Calculated properties

compound & space group & system & method & remark & result \\
\hline
bare TiN(100) & - & reaction [C4H9S]* + MoO2Br2 → Br* + [C4H9S]MoO2Br* at a full inhibitor layer of butanethiol (bound by BuSH → C4H9S* + ½ H2; 5.6 per nm²), less one molecule per cell,, 1.78 nm² cell & optB88-vdW//r2SCAN+rVV10 & not checked against measurements; a higher saddle may lie on the way; from a constrained structure, not a true saddle; the reference layer relaxed to a lower form; the top may be a constrained point on the way into the layer & ΔE_TS (vs. separated reactants) 0.07 eV \\
p(2×1)-O/Mo(110) (0.5 ML, threefold hollow) & - & surface O atom (bonded to 3 Mo, and to Si of the adsorbate; 0.3 Å above the adsorbate-free surface's top heavy atom; one of 2 alike) beside reacted SiH2I2 (split into SiH2 (on O) and 2 × I (on Mo)), surface concentration Γ = 0.89 nm⁻² & r2SCAN+rVV10 & other products may be lower & shortest O-Mo bond distance 2.14 angstrom; largest bond length d(O–Mo) 2.36 angstrom; oxygen–silicon bond distance to the adsorbate 1.67 angstrom \\
a-InGaZnO₄ & - & Ga atom (bonded to 4 O at 1.82 to 1.98 Å), quenched structure 5, no defects & r2SCAN & such values missed their lab check; a learned potential made the glass & ⁷¹Ga C_Q 27.0 MHz; asymmetry η_Q of the quadrupole coupling tensor 0.43 \\
defect-free In-O bonding site near the interface of an a-SiO₂ film on a-InGaZnO₄ (model 2) & - & 0.4 Å into the amorphous SiO2 from interface 1, total charge 0, reaction: In-O + HF → In-F + H-O & HISS & one path at one site in one model; the bonds that change differ from those named; not checked against measurements & E_IS relative to neutral site + HF(g) -0.04 eV; ΔE_TS vs. neutral site + HF(g) 1.49 eV; final-state energy relative to the isolated neutral site and gas-phase HF 1.38 eV \\
w-AlN(0001) parallel-plate capacitor (IrAl(110) plates, shorted, V = 0) & - & 8 cation planes thick, CsCl-type IrAl strained to fit the film, abrupt single-domain model, polarized from bottom to top, with one N moved from the film's outermost layer into the electrode at the top interface, one per 83 Å², neutral cell & LDA on r2SCAN+rVV10 geometries & not checked against measurements; the electrode is strained by up to 5.8% & reaction energy for nitrogen transfer from the film into the electrode 3.72 eV \\
fluorinated monoclinic HfO₂(1̄11) with a surface F density of 18.3 × 10¹⁴ cm⁻² & - & surface F atom (bonded to Hf, and to Hf of the adsorbate; 0.5 Å below the adsorbate-free surface's top heavy atom; one of 3 alike) beside reacted HfI4 (split into HfI3 (on F) and I (on Hf)), surface concentration Γ = 0.76 nm⁻² & r2SCAN ΔSCF on r2SCAN+rVV10 geometries & its lab check passed, but had no case like this; the surface is metastable, as it has a lower form; other products may be lower & F 1s XPS peak position on a binding-energy scale zeroed at the adsorbate-free surface's vacuum level and calibrated with one measured line 691.95 eV \\
reaction TiBr4* + Si* → TiBr3* + SiBr* on Si-terminated C54-TiSi2(111) & - & - & r2SCAN+rVV10//rev-vdW-DF2 & this method puts whole depositions too far uphill; the surface itself rearranges & reaction energy for separately adsorbed reactants and products -0.07 eV \\
tetragonal hafnium silicate & I4₁/amd, tetragonal & V_Si center, charge +1, spin 3/2, about Cs symmetry, nucleus: O with 1 O at 1.31 Å and 2 Hf at 2.21 to 2.84 Å, 6.54 Å from the atom with the most spin & r2SCAN on HSE06 geometries & this charge is never the stable one; a lower, rearranged state exists; the state is in doubt; the ground state is unsure & integrated spin magnetization in the atom's Voronoi volume 0.516 electrons \\
Al(tBu)3 adsorbed on hydroxylated α-Al2O3(0001), with 15.3 bridging OH per nm² & - & adsorbed without dissociation, 0.73/nm² & r2SCAN+rVV10 & a bond of the surface opens & closest bonding distance of adsorbate Al to surface O 1.98 angstrom; largest Al-C bond length change upon adsorption 0.067 angstrom \\
aluminum-doped SiGe (F-43m) with a dopant concentration of 7.3×10²⁰ atoms/cm³ (3.12% of the silicon replaced) & - & periodically doped ordered alloy, neutral impurities, r2SCAN cell parameters from before doping, excluding SOC & TASK on r2SCAN geometries & the same calculation in HSE06 missed its lab check & optical effective mass m*_opt (undoped host, rigid bands, same hole concentration) 0.293 m_0; unscreened plasma frequency ħω_p (rigid-band model of the undoped host, same hole density) 1.86 eV \\
interstitial O at the asymmetric 31° grain boundary (-5 -3 4)/(-3 2 1) in θ-CuAl2 & - & site ranked 80 of 88 from the most stable by a learned potential, 0.91 solute atoms per nm² & PBEsol & not checked against measurements & energy change on segregation from the most stable site in bulk CuAl₂ (negative for binding) 1.60 eV \\
As-doped oxide etching by HF(aq) (cluster SiF₃-OAs(OH)₂, Si-O bond broken) & - & 3 additional explicit H₂O, etchant at 1 mol L⁻¹, associative reaction path & LC-ωPBE-D3(BJ)/SMD//B3LYP-D4 & this method missed its lab check; the change with temperature is unreliable & log10(k_Eyring/s⁻¹) per bond at 80 °C with 1 mol/L etchant 4.5 \\